Formula & Symmetry & System & Theory & Result \\
\hline
Ta2NbN3 & R32 & under biaxial strain of -0.8% in the (10-10) plane & DFT-LDA & lowest optical-branch frequency at the BZ center (negative for an imaginary mode) 224.8 1/cm \\
Ba2LaTaO6 & R-3 & at 4 GPa & revPBE+SOC & calculated VBM–CBM gap 3.7 eV \\
manganese gallate (MnGa2O4) & Fd-3m & - & DFT (PBEsol) & lowest optical-branch frequency at the BZ center (negative for an imaginary mode) 128.2 1/cm \\
ScVZn2 & P4/mmm & ferromagnetically ordered & DFT (PBEsol) & lattice parameter a 3.222 Å; length of lattice vector c 6.033 Å; mass per unit volume 6.008 g/cc; mean nearest-neighbour distance 2.687 Å \\